DFT results

| Compound | Space group | System | Functional | Remark | Result | measured |
|---|---|---|---|---|---|---|
| 4H-ZnS | P63mc | - | WC | - | calculated band gap 2.08 eV | band gap 3.85 eV (4H) |
| ordered Ba0.5Ca0.5Hf0.5Zr0.5O3 | I-4 | -0.5% biaxial strain parallel to (100) | PBE0@PBE | - | calculated smallest direct gap 6.418 eV | - |
| Pb2CGe | P3m1 | - | DFT-PBE | doubtful | mean Fermi velocity 3.940 10⁵ m/s | - |
| ordered W0.5Mo0.5S2 | - | 2D form | DFT-r2SCAN | - | electron affinity 5.84 eV | - |
| MnFe2Co4Ni5 | Pmmm | - | DFT (LDA) | - | density of states within about 0.4 eV of the Fermi level 1.212 states/eV per atom; spin polarisation near the Fermi level -6.75 %; largest spin moment on one atom 2.576 μB | - |
| NiHgSi4 | P4/mmm | at 6 GPa | DFT-PBE | - | volume 16.2 Å³ per atom | - |
| BiVS4 | P-6m2 | +0.8% uniaxial deformation along [11-20] | PBE+D3(BJ) | - | volume 20.1 Å³ per atom | - |
| Pd2MnPt3Ni2 | Cmmm | - | PET-OMat-S (machine-learned potential) | - | volume 14.2 Å³ per atom | - |
| Sc2CrAsP | Pnma | - | DFT-PBE | - | volume 17.6 Å³ per atom | - |
| WMoO6 | P4mm | -0.8% uniaxial strain along [100] | BLYP | - | volume 14.8 Å³ per atom | - |
| Sb2GaP3 | P-6m2 | - | DFT (LDA) | - | density of states within about 0.2 eV of the Fermi level 0.350 states/eV per atom | - |
| TaMo3S6Se2 | Imm2 | +1% uniaxial strain along [100] | PBE+D3(BJ) | - | energy relative to the unstrained cell 1.094 meV/atom; uniaxial stress, positive in tension 1.914 GPa | - |
| Pb2SnTiO6 | I4mm | - | DFT-r2SCAN | - | calculated smallest direct gap 3.094 eV | - |
| YGaAlN3 | Cm | - | revPBE | - | hole mass (harmonic mean over directions) 1.276 m_e | - |
| Cd2CuGeO4 | Cm | - | DFT (LDA) | doubtful: it includes the strain energy of another functional's geometry | formation energy -1.02 eV per atom | - |
| SnO (stannous oxide) | - | 2D form, +1% equibiaxial in-plane strain | DFT-PBEsol | - | energy relative to the unstrained cell 1.654 meV/atom; mean in-plane stress, positive in tension 0.755 N/m | - |